Formula & Symmetry & Method & Formation energy [eV atom⁻¹] \\
\hline
CdHg2ZnS4 & P3m1 & HSE & -0.50 \\